DFT results

We ran r²SCAN on Ba4SrHf5O15 (R-3m) and found that its Vzz at the Sr nucleus is -0.80 ×10²¹ V/m², its EFG asymmetry (Sr) is 0.00, its Sr NQCC (absolute value) is 5.92 MHz and its maximum strontium nuclear quadrupole resonance (NQR) frequency is 0.986 MHz. We ran r²SCAN on LaMn4Si2 (P42/mnm) and found that its Vzz at the La nucleus is 1.74 ×10²¹ V/m², its EFG asymmetry (La) is 0.07, its La NQCC (absolute value) is 8.65 MHz, its maximum lanthanum nuclear quadrupole resonance (NQR) frequency is 1.85 MHz, its Vzz at the Mn nucleus is 2.00 ×10²¹ V/m² and its EFG asymmetry (Mn) is 0.46. We ran r²SCAN on BaSr2Ga2Sn2 (Immm) and found that its Vzz at the Ba nucleus is 3.72 ×10²¹ V/m², its EFG asymmetry (Ba) is 0.88, its Ba NQCC (absolute value) is 21.2 MHz, its maximum barium nuclear quadrupole resonance (NQR) frequency is 11.9 MHz, its Vzz at the Sr nucleus is -0.87 ×10²¹ V/m² and its EFG asymmetry (Sr) is 0.46. When Fe4Pd5Cu (P4/mmm) is calculated with r²SCAN, the Vzz at the Cu nucleus is -0.65 ×10²¹ V/m², the EFG asymmetry (Cu) is 0.00, the Cu NQCC (absolute value) is 3.43 MHz and the maximum copper nuclear quadrupole resonance (NQR) frequency is 1.72 MHz. When MgRu2Ga2 (P4/mbm) is calculated with r²SCAN, the Vzz at the Mg nucleus is 0.45 ×10²¹ V/m², the EFG asymmetry (Mg) is 0.00, the Mg NQCC (absolute value) is 2.16 MHz, the maximum magnesium nuclear quadrupole resonance (NQR) frequency is 0.647 MHz, the Vzz at the Ru nucleus is -2.85 ×10²¹ V/m² and the EFG asymmetry (Ru) is 0.02. We ran r²SCAN on HfFeCo2B (P4/mmm) and found that its Vzz at the Hf nucleus is 3.40 ×10²¹ V/m², its EFG asymmetry (Hf) is 0.00, its Hf NQCC (absolute value) is 277 MHz, its maximum hafnium nuclear quadrupole resonance (NQR) frequency is 59.4 MHz, its Vzz at the Fe nucleus is -3.67 ×10²¹ V/m² and its EFG asymmetry (Fe) is 0.00. When La6SnSb2Te3 (C2/m) is calculated with r2SCAN+rVV10, the Vzz at the Sn nucleus is 1.31 ×10²¹ V/m², the EFG asymmetry (Sn) is 0.69, the Vzz at the Sb nucleus is 1.82 ×10²¹ V/m², the EFG asymmetry (Sb) is 0.32, the Sb NQCC (absolute value) is 24.0 MHz and the maximum antimony nuclear quadrupole resonance (NQR) frequency is 7.05 MHz. We ran r2SCAN+U on Sr4ScMoO8 (P2/m) and found that its Vzz at the Sc nucleus is -1.57 ×10²¹ V/m², its EFG asymmetry (Sc) is 0.07, its Sc NQCC (absolute value) is 8.35 MHz, its maximum scandium nuclear quadrupole resonance (NQR) frequency is 1.79 MHz, its Vzz at the Mo nucleus is -13.8 ×10²¹ V/m² and its EFG asymmetry (Mo) is 0.55. When Ca2Ni3AlSi4 (P-4m2) is calculated with r²SCAN, the Vzz at the Ca nucleus is 1.59 ×10²¹ V/m², the EFG asymmetry (Ca) is 0.24, the Ca NQCC (absolute value) is 1.57 MHz, the maximum calcium nuclear quadrupole resonance (NQR) frequency is 0.334 MHz, the Vzz at the Al nucleus is -0.91 ×10²¹ V/m² and the EFG asymmetry (Al) is 0.00. We ran r2SCAN+rVV10 on FrGdZnPo3 (Cmcm) and found that its Vzz at the Zn nucleus is -2.40 ×10²¹ V/m², its EFG asymmetry (Zn) is 0.57, its Zn NQCC (absolute value) is 7.08 MHz and its maximum zinc nuclear quadrupole resonance (NQR) frequency is 2.01 MHz. When TlPb2BrCl4 (C2/m) is calculated with r2SCAN+rVV10, the Vzz at the Tl nucleus is -9.60 ×10²¹ V/m², the EFG asymmetry (Tl) is 0.72, the Vzz at the Pb nucleus is -3.87 ×10²¹ V/m², the EFG asymmetry (Pb) is 0.85, the Vzz at the Br nucleus is -16.3 ×10²¹ V/m² and the EFG asymmetry (Br) is 0.32. When shirokshinite (KNaMg2Si4O10F2) is calculated with r²SCAN, the Vzz at the K nucleus is 0.89 ×10²¹ V/m², the EFG asymmetry (K) is 0.60, the K NQCC (absolute value) is 1.29 MHz, the maximum potassium nuclear quadrupole resonance (NQR) frequency is 0.684 MHz, the Vzz at the Na nucleus is 0.62 ×10²¹ V/m² and the EFG asymmetry (Na) is 0.07. When Sc5Mg2Cu2Ag (P4/mbm) is calculated with r²SCAN, the Vzz at the Mg nucleus is 0.32 ×10²¹ V/m², the EFG asymmetry (Mg) is 0.65, the Mg NQCC (absolute value) is 1.53 MHz, the maximum magnesium nuclear quadrupole resonance (NQR) frequency is 0.430 MHz, the Vzz at the Cu nucleus is 1.39 ×10²¹ V/m² and the EFG asymmetry (Cu) is 0.66. We ran r²SCAN on Hf3NiPd2Al3 (P-62m) and found that its Vzz at the Al nucleus is -0.80 ×10²¹ V/m², its EFG asymmetry (Al) is 0.93, its Al NQCC (absolute value) is 2.83 MHz and its maximum aluminum nuclear quadrupole resonance (NQR) frequency is 0.757 MHz. We ran r²SCAN on ScTaGe (I4/mmm) and found that its Vzz at the Sc nucleus is -2.62 ×10²¹ V/m², its EFG asymmetry (Sc) is 0.00, its Sc NQCC (absolute value) is 14.0 MHz, its maximum scandium nuclear quadrupole resonance (NQR) frequency is 2.99 MHz, its Vzz at the Ta nucleus is -9.61 ×10²¹ V/m² and its EFG asymmetry (Ta) is 0.70. We ran r²SCAN on Nb4SiC2S (P-6m2) and found that its Vzz at the Si nucleus is -4.44 ×10²¹ V/m², its EFG asymmetry (Si) is 0.00, its Vzz at the C nucleus is 0.30 ×10²¹ V/m², its EFG asymmetry (C) is 0.00, its Vzz at the S nucleus is 3.17 ×10²¹ V/m² and its EFG asymmetry (S) is 0.00. We ran r²SCAN on ZrAuAl (P-6m2) and found that its Vzz at the Zr nucleus is -9.94 ×10²¹ V/m², its EFG asymmetry (Zr) is 0.00, its Zr NQCC (absolute value) is 42.3 MHz, its maximum zirconium nuclear quadrupole resonance (NQR) frequency is 12.7 MHz, its Vzz at the Al nucleus is 2.33 ×10²¹ V/m² and its EFG asymmetry (Al) is 0.00. We ran r2SCAN+rVV10 on Cs2GeI2Br2 (I4/mmm) and found that its Vzz at the Cs nucleus is 0.75 ×10²¹ V/m², its EFG asymmetry (Cs) is 0.00, its Cs NQCC (absolute value) is 0.062 MHz, its maximum cesium nuclear quadrupole resonance (NQR) frequency is 0.013 MHz, its Vzz at the Ge nucleus is -2.75 ×10²¹ V/m² and its EFG asymmetry (Ge) is 0.00. When RaBiO2Br (Cmcm) is calculated with r2SCAN+rVV10, the Vzz at the Ra nucleus is -8.67 ×10²¹ V/m², the EFG asymmetry (Ra) is 1, the Vzz at the Bi nucleus is -38.2 ×10²¹ V/m², the EFG asymmetry (Bi) is 0.44, the Bi NQCC (absolute value) is 390 MHz and the maximum bismuth nuclear quadrupole resonance (NQR) frequency is 63.9 MHz. We ran r²SCAN on Gd(SeO3)F (P-1) and found that its Vzz at the Gd nucleus is 3.44 ×10²¹ V/m², its EFG asymmetry (Gd) is 0.87, its Gd NQCC (absolute value) is 106 MHz, its maximum gadolinium nuclear quadrupole resonance (NQR) frequency is 59.1 MHz, its Vzz at the Se nucleus is -35.7 ×10²¹ V/m² and its EFG asymmetry (Se) is 0.18. When HfTi4Ta (C2/m) is calculated with r²SCAN, the Vzz at the Hf nucleus is -10.7 ×10²¹ V/m², the EFG asymmetry (Hf) is 0.92, the Hf NQCC (absolute value) is 872 MHz, the maximum hafnium nuclear quadrupole resonance (NQR) frequency is 170 MHz, the Vzz at the Ta nucleus is 13.6 ×10²¹ V/m² and the EFG asymmetry (Ta) is 0.20. We ran r²SCAN on La2Au2SnGe (P3m1) and found that its Vzz at the Sn nucleus is -1.21 ×10²¹ V/m², its EFG asymmetry (Sn) is 0.00, its Vzz at the Ge nucleus is -4.53 ×10²¹ V/m², its EFG asymmetry (Ge) is 0.00, its Ge NQCC (absolute value) is 21.5 MHz and its maximum germanium nuclear quadrupole resonance (NQR) frequency is 3.58 MHz. When Fr2PaI6 (Fm-3m) is calculated with r2SCAN+rVV10, the Vzz at the Fr nucleus is 0.00 ×10²¹ V/m², the Vzz at the Pa nucleus is 0.00 ×10²¹ V/m², the Vzz at the I nucleus is 6.73 ×10²¹ V/m², the EFG asymmetry (I) is 0.00, the I NQCC (absolute value) is 112 MHz and the maximum iodine nuclear quadrupole resonance (NQR) frequency is 33.6 MHz. We ran r2SCAN+U on AgCuPu2O8 (P-1) and found that its Vzz at the Ag nucleus is 4.11 ×10²¹ V/m², its EFG asymmetry (Ag) is 0.94, its Vzz at the Cu nucleus is -12.2 ×10²¹ V/m², its EFG asymmetry (Cu) is 0.10, its Cu NQCC (absolute value) is 64.7 MHz and its maximum copper nuclear quadrupole resonance (NQR) frequency is 32.4 MHz. When Cr2C (P-3m1) is calculated with r²SCAN, the Vzz at the Cr nucleus is -1.10 ×10²¹ V/m², the EFG asymmetry (Cr) is 0.50, the Cr NQCC (absolute value) is 3.98 MHz, the maximum chromium nuclear quadrupole resonance (NQR) frequency is 2.07 MHz, the Vzz at the C nucleus is 0.45 ×10²¹ V/m² and the EFG asymmetry (C) is 0.26. When Mg4NiIn (Immm) is calculated with r²SCAN, the Vzz at the Ni nucleus is -2.29 ×10²¹ V/m², the EFG asymmetry (Ni) is 0.23, the Ni NQCC (absolute value) is 8.98 MHz, the maximum nickel nuclear quadrupole resonance (NQR) frequency is 4.53 MHz, the Vzz at the In nucleus is -4.16 ×10²¹ V/m² and the EFG asymmetry (In) is 0.91. When Cu2Sn3 (R-3c) is calculated with r²SCAN, the Vzz at the Cu nucleus is -2.24 ×10²¹ V/m², the EFG asymmetry (Cu) is 0.00, the Cu NQCC (absolute value) is 11.9 MHz, the maximum copper nuclear quadrupole resonance (NQR) frequency is 5.95 MHz, the Vzz at the Sn nucleus is 15.9 ×10²¹ V/m² and the EFG asymmetry (Sn) is 0.23. When Mg3Rh4B2 (P2/m) is calculated with r²SCAN, the Vzz at the B nucleus is 0.35 ×10²¹ V/m², the EFG asymmetry (B) is 0.03, the B NQCC (absolute value) is 0.346 MHz and the maximum boron nuclear quadrupole resonance (NQR) frequency is 0.173 MHz. When PbCo2(HPO4)(PO4)(OH)·H2O (P21/m) is calculated with r2SCAN+U, the Vzz at the Pb nucleus is -15.1 ×10²¹ V/m² and the EFG asymmetry (Pb) is 0.39. We ran r2SCAN+rVV10 on Ta2RhTe6 (C2/m) and found that its Vzz at the Rh nucleus is -3.60 ×10²¹ V/m², its EFG asymmetry (Rh) is 0.20, its Vzz at the Ta nucleus is 14.5 ×10²¹ V/m², its EFG asymmetry (Ta) is 0.69, its Ta NQCC (absolute value) is 1110 MHz and its maximum tantalum nuclear quadrupole resonance (NQR) frequency is 226 MHz. When C4H14Cl4N2Sn (P21/c) is calculated with r2SCAN+rVV10, the Vzz at the N nucleus is -3.99 ×10²¹ V/m², the EFG asymmetry (N) is 0.44, the N NQCC (absolute value) is 1.97 MHz, the maximum nitrogen nuclear quadrupole resonance (NQR) frequency is 1.70 MHz, the Vzz at the Sn nucleus is -3.87 ×10²¹ V/m² and the EFG asymmetry (Sn) is 0.91. When BeGaAlSe4 (I-4) is calculated with r²SCAN, the Vzz at the Be nucleus is 0.032 ×10²¹ V/m², the EFG asymmetry (Be) is 0.00, the Be NQCC (absolute value) is 0.041 MHz, the maximum beryllium nuclear quadrupole resonance (NQR) frequency is 0.021 MHz, the Vzz at the Ga nucleus is -1.19 ×10²¹ V/m² and the EFG asymmetry (Ga) is 0.00.